Simulation summary

Compound, Symmetry, Functional, Unit-cell edge length a [angstrom], Cell length b [angstrom], c-axis lattice parameter [angstrom], Calculated density [g/cc], Average nearest-neighbor distance [angstrom], Mean Sb–neighbor distance (4 nearest neighbors) [angstrom]
monoclinic Al2In4P5Sb, Pm, PBEsol, 7.175, 4.125, 10.10, 4.388, 2.468, 2.707